According to r2SCAN+SOC, a neutral missing Sr atom (v_Sr) in SrCaZn2Si2 in P-3m1, #164 (24-atom host supercell, chemical potentials taken from the elemental phases) has a formation energy of 3.60 eV.

At the EAM (force field) level, the (1 0 0) surface plane of Co2Pt2Ni3 in C2/m, #12 (4.0 Å slab) shows a surface energy of 2.54 J/m2.

At the PET-OMat-S (machine-learned potential) level, Ir substituting for Co (8-fold site) in FeCo4Ga3 in R-3m (1 in 16) shows a substitution energy of 0.01 eV.

At the PBEsol level, the neutral Ir self-interstitial (Ir_i) in Zr2Ir in I4/mcm, #140 (24-atom supercell) shows a density of states within about 0.4 eV of the Fermi level of 0.970 states/eV per atom.

At the r2SCAN level, a neutral La vacancy (site 4 of 4) in La9ScSn2 in P4/mmm (24-atom cell) shows a mean outward shift of the defect site's first shell of neighbours of -0.034 Å and a largest shift of a host atom of 0.872 Å.

At the HSEsol level, the (0001) surface plane of Y4RuIr2 in R-3m, #166 (15.5 Å slab) shows a density of states within about 0.2 eV of the Fermi level of 0.459 states/eV per atom.

According to r2SCAN+SOC, the (1 1 0) surface plane of Ta4Ru5Zn in P4/mmm, #123 (6.7 Å slab) (remark: doubtful) has a density of states within about 0.2 eV of the Fermi level of 0.708 states/eV per atom.

At the HISS level, the (1 0 0) surface plane of V4Ru4Ni5 in I4/m, #87 (9.2 Å slab) shows a work function of 4.27 eV.